| compound | space group | case | functional | bond distance r_Zr–B (bond with the largest elongation, shear strain 17.5%) [Å] | bond distance r_Zr–B (bond with the largest elongation, shear strain 21%) [Å] |
|---|---|---|---|---|---|
| ZrB2 | P6/mmm | AlB2 structure, sheared on the (0001) plane in the [2-1-10] direction, all other stresses zero | DFT (r2SCAN) | 2.798 | 2.858 |